{"compound": "Mg₃O₈V₂", "space_group": "R3̄m", "method": "r²SCAN", "rms displacement at 298 K (Mg, c) [Å]": 0.087, "rms displacement at 298 K (Mg, perpendicular to c) [Å]": 0.072, "rms displacement at 298 K (V, c) [Å]": 0.055, "rms displacement at 298 K (V, perpendicular to c) [Å]": 0.064, "rms displacement at 298 K (O, c) [Å]": 0.077, "rms displacement at 298 K (O, perpendicular to c) [Å]": 0.077}